Calculated properties

| Compound | Space group | Functional | V/N [Å^3/atom] |
|---|---|---|---|
| Be<sub>3</sub>CuMgLi | R-3m | r²SCAN | 11.6 |
| CuPO2F2 | C2/m | r2SCAN+rVV10 | 14.3 |